DFT results

DFT (r2SCAN) predicts that a neutral Ge interstitial in trigonal Sn7Ge4Si (P3m1) (vs. pure elements, 36 atoms/cell) has a formation enthalpy of 2.69 eV.
DFT (r2SCAN) gives a neutral Ti vacancy in hexagonal Hf3Ti2Ge3 (P63/mcm) (vs. pure elements, 32 atoms/cell) a formation enthalpy of 2.61 eV.
DFT-PBEsol gives the neutral B interstitial in monoclinic Sc4BiTe2Se (P2/m) (vs. pure elements, 32 atoms/cell) a formation enthalpy of 2.09 eV.
SOGGA11 gives a neutral Na vacancy (site 1 of 2) in monoclinic Na2ScCrSe4 (P2/m) (vs. pure elements, 32 atoms/cell) (remark: doubtful: it includes the strain energy of another functional's geometry) a formation enthalpy of 1.97 eV.
DFT-PBEsol gives a neutral Zn vacancy (site 5 of 6) in rhombohedral CdZn6Te7 (R3m) (vs. pure elements, 42 atoms/cell) (remark: doubtful) a formation enthalpy of 2.21 eV.
optB88-vdW predicts that a neutral Ba vacancy in tetragonal BaAg2InSe4 (I-42m) (vs. pure elements, 32 atoms/cell) (remark: doubtful: it includes the strain energy of another functional's geometry) has a formation enthalpy of 6.19 eV.
PET-MAD-S 1.6 (machine-learned potential) gives the neutral H interstitial in trigonal Sc6RuP2 (P31m) (vs. pure elements, 27 atoms/cell) a formation enthalpy of -0.51 eV.
DFT (r2SCAN) predicts that a neutral Sn vacancy (4-fold site) in trigonal Au4In3Sn2Sb (P3m1) (vs. pure elements, 30 atoms/cell) has a formation enthalpy of 0.61 eV.
hybrid DFT (HSE06) predicts that a neutral Ba interstitial in rhombohedral BaTi4S8 (R-3m) (vs. pure elements, 26 atoms/cell) (remark: doubtful: it includes the strain energy of another functional's geometry) has a formation enthalpy of -2.18 eV.
PET-OMat-S (machine-learned potential) gives a neutral Ca vacancy (next to 10 Ca and 2 Mg) in hexagonal Ca5Mg (P-62m) (magnesium-rich, 36 atoms/cell) a formation enthalpy of 0.85 eV.
rVV10 gives a neutral Pt vacancy (next to 5 Se and 1 Te) in monoclinic Pt3SSe3Te2 (Cm) (vs. pure elements, 27 atoms/cell) (remark: doubtful: the cell, or its vacuum, may be too small for this result) a formation enthalpy of 1.97 eV.
PET-OMat-S (machine-learned potential) gives a neutral Ga interstitial in hexagonal BaZnGa (P-6m2) (vs. pure elements, 24 atoms/cell) a formation enthalpy of 0.55 eV.
DFT (r2SCAN) gives a neutral Y-on-Sn antisite in Y6CoSn2 (P31m) (27-atom cell, from the pure elements) a formation enthalpy of 2.35 eV.
DFT (r2SCAN) gives a neutral Sn vacancy (site 2 of 2) in monoclinic Pb3CdSn2Te6 (Pm) (vs. pure elements, 24 atoms/cell) a formation enthalpy of 1.00 eV.
PET-OMat-S (machine-learned potential) predicts that a neutral Pd vacancy (site 4 of 7) in Pd14CuBi (Amm2) (32-atom cell, from the pure elements) has a formation enthalpy of 1.27 eV.
DFT (r2SCAN) gives a neutral Ti interstitial in In2TiO5 (Cmcm) (32-atom cell, from the pure elements) a formation enthalpy of -0.32 eV.
hybrid DFT (HSE06) gives a neutral S vacancy (site 2 of 6) in trigonal Cd4HgZnS6 (P3m1) (vs. pure elements, 36 atoms/cell) (remark: doubtful: it includes the strain energy of another functional's geometry) a formation enthalpy of 3.21 eV.
DFT (r2SCAN) gives a neutral Ga vacancy in hexagonal BaGa (P63/mmc) (barium-rich, 24 atoms/cell) (remark: doubtful) a formation enthalpy of -0.11 eV.
SOGGA11 predicts that a neutral Ni-on-Co antisite (site 1 of 3) in orthorhombic Co5Ni2Ga (Amm2) (vs. pure elements, 32 atoms/cell) (remark: doubtful: it includes the strain energy of another functional's geometry) has a formation enthalpy of 0.06 eV.
PET-OMat-S (machine-learned potential) predicts that a neutral P vacancy (4-fold site) in BaCu2P2 (P4/nmm) (30-atom cell, from the pure elements) has a formation enthalpy of 0.34 eV.
DFT (LDA) predicts that a neutral Zn vacancy in tetragonal Sc2ZrZn (P4/mmm) (vs. pure elements, 32 atoms/cell) (remark: doubtful: it includes the strain energy of another functional's geometry) has a formation enthalpy of 1.74 eV.
MACE-MPA-0 (machine-learned potential) predicts that a neutral Si vacancy in tetragonal ordered PtNiGe0.5Si0.5 (P4mm) (vs. pure elements, 24 atoms/cell) has a formation enthalpy of 2.46 eV.
PET-OMat-S (machine-learned potential) gives a neutral Fe vacancy in tetragonal Ta3Nb4Fe (P4/mmm) (vs. pure elements, 32 atoms/cell) a formation enthalpy of 1.90 eV.
DFT (LDA) predicts that a neutral Al vacancy (next to 1 Br) in Al2Te2ClBr (Cm) (36-atom cell, from the pure elements) (remark: doubtful: it includes the strain energy of another functional's geometry) has a formation enthalpy of 3.14 eV.
DFT (r2SCAN) predicts that a neutral Fe vacancy (site 3 of 4) in rhombohedral Y2Fe17N3 (R-3m) (44-atom cell, from the pure elements) has a formation enthalpy of 2.57 eV.
r²SCAN+D3(BJ) predicts that a neutral Ta-on-Pt antisite (next to 3 S and 3 Se) in trigonal TaPt2S2Se4 (P3m1) (vs. pure elements, 36 atoms/cell) has a formation enthalpy of -0.97 eV.
DFT-PBEsol gives a neutral Rh vacancy in tetragonal ordered Hf1.5Zr0.5Rh (P4/mmm) (vs. pure elements, 24 atoms/cell) a formation enthalpy of 2.66 eV.
WC predicts that a neutral Ba-on-La antisite in trigonal BaLa2Se3 (P-3m1) (vs. pure elements, 24 atoms/cell) (remark: doubtful: it includes the strain energy of another functional's geometry) has a formation enthalpy of -0.16 eV.
PET-OMat-S (machine-learned potential) gives a neutral vanadium vacancy in hexagonal Nb2V3Fe (P63/mmc) (vs. pure elements, 36 atoms/cell) a formation enthalpy of 2.57 eV.
r²SCAN+SOC gives a neutral Rh-on-Mo antisite in tetragonal Mo2RhPt (P4/mmm) (vs. pure elements, 32 atoms/cell) (remark: doubtful: it includes the strain energy of another functional's geometry) a formation enthalpy of 0.27 eV.
rVV10 predicts that a neutral S vacancy (site 2 of 3) in orthorhombic ordered MoS1.5Se0.5 (Pmc21) (vs. pure elements, 24 atoms/cell) has a formation enthalpy of 3.12 eV.
mBEEF predicts that a neutral Ni vacancy (site 4 of 4) in monoclinic Ir3PtNi4Si8 (Pm) (vs. pure elements, 32 atoms/cell) (remark: doubtful: it includes the strain energy of another functional's geometry) has a formation enthalpy of 2.24 eV.